DFT results

formula	symmetry	case	theory	remark	isotropic hf interaction constant a of ⁶⁹Ga [MHz]	Ga-69 dipolar hyperfine constant A_dip (A∥ = A_iso + 2A_dip) [MHz]
wurtzite gallium nitride	P63mc	Ga interstitial adjacent to B on the Ga site, charge 0, spin 1/2, about Cs symmetry, nucleus: Ga with 3 N at 1.93 to 1.95 Å and 1 B at 2.02 Å, 2.74 Å from the atom with the most spin	PBEsol on HSE06 geometries	the isotropic part lacks core polarization	857	57.0